Calculated properties

r2SCAN+rVV10 predicts that ordered In₀.₅Ga₀.₅P₀.₅Sb₀.₂₅As₀.₂₅ (space group P2, monoclinic) has an E_f of -0.30 eV atom⁻¹.

LDA predicts that Au₂GeSe₂Te (space group Imm2, orthorhombic) has an E_f of 0.01 eV atom⁻¹.

r2SCAN+D3(BJ) predicts that BaAu2BAs (space group I4mm) has an E_f of -0.29 eV atom⁻¹.

PBEsol predicts that the calcium lead fluoride Ca₃PbF₈ (space group Pm3̄m, cubic) has an E_f of -3.55 eV atom⁻¹.